## NaZrIr5Si2 [P4/mmm, tetragonal]
r²SCAN results
bulk modulus: 163 GPa

## PdSn2 [Fm-3m, cubic]
r²SCAN results
bulk modulus: 90 GPa

## PdTiF6 [R-3, rhombohedral]
r²SCAN results
bulk modulus: 21 GPa

## Ni3IrSe8 [R-3]
r²SCAN results
bulk modulus: 91 GPa

## Mg3NiO4 [Cmmm, orthorhombic]
r2SCAN+U results
bulk modulus: 178 GPa

## Na12V4O15(O2) [P1]
r²SCAN results
bulk modulus: 44 GPa

## Pd5Tl3 [C2/c]
r²SCAN results
bulk modulus: 115 GPa

## LaMnTi2O6 [P4_2/nmc, tetragonal]
r²SCAN results
bulk modulus: 202 GPa

## Ba3Al3As5 [R-3c, rhombohedral]
r2SCAN+rVV10 results
bulk modulus: 40 GPa

## Rb4W4O13 [P4/mmm, tetragonal]
r²SCAN results
bulk modulus: 130 GPa

## La8AuTa7O32 [P1, triclinic]
r²SCAN results
bulk modulus: 141 GPa

## SrNbON [P6_3mc, hexagonal]
r²SCAN results
bulk modulus: 186 GPa

## Sc10Zr5Ru10Ag9Al [I4, tetragonal]
r²SCAN results
bulk modulus: 133 GPa

## NiGaSi [Pnma, orthorhombic]
r²SCAN results
bulk modulus: 143 GPa

## TiWN2 [P63/mmc]
r²SCAN results
bulk modulus: 331 GPa

## MgV3O7 [Pnma, orthorhombic]
r2SCAN+U results
bulk modulus: 80 GPa